* Cu (Fm-3m), freestanding NW (wire axis ∥ [110], D = 1.57 nm), 43 atoms per repeat: RPBE on rescaled r2SCAN geometries DOS at EF 0.294 states/(eV atom)
* Si4O5N2 on (001)-oriented Si, O atom (bonded to 1 B at 1.37 Å and 1 Si at 1.68 Å with an angle of 150°; bonded to the added B; 0.7 Å into the amorphous Si4O5N2 from the interface) at a Si dangling bond (backed by two N and one O) with B in place of the Si (charge 0; 1.6 Å into the amorphous Si4O5N2 from the interface) in a stack: r2SCAN ΔSCF on HSE06 geometries (remark: atoms' shifts narrowly missed their lab check; one small model of the interface) O 1s chemical shift relative to the same atom in the absence of the defect 0.32 eV
* the aqueous equilibrium [TaO(OH)4(H2O)]⁻ ⇌ [TaO(OH)5]²⁻ + H⁺: r2SCAN-D4/SMD//B3LYP-D4 with 12 explicit outer waters (remark: the same calculation in ωB97M-V/SMD missed its lab check; the method's mean absolute error on like measurements is 2.6 log units) pK_a at 25 °C 6.7
* the aqueous cleavage of the Si-O bond of Si(OH)3-OTi(OH)3 (a cluster model of a silicate of Ti) by F⁻, 3 further explicit waters, etchant at 1 mol/L, associative path: ωB97M-V/SMD//B3LYP-D4 (remark: this method missed its lab check; includes the metal's uptake of water; the metal may hold too few waters; forms with a further bridge, which can be much lower, were left out) reactant complex (RC) electronic energy relative to infinitely separated reactants -88.0 kJ/mol, electronic energy of TS1 (Si–F bond formation) relative to the isolated reactants -53.9 kJ/mol, ΔE_elec of the intermediate (adduct) vs. separated reactants -78.6 kJ/mol, second-step (Si–O bond scission) transition-state electronic energy relative to the reactants at infinite separation -50.2 kJ/mol, Eel(product complex) − Eel(separated reactants) -74.5 kJ/mol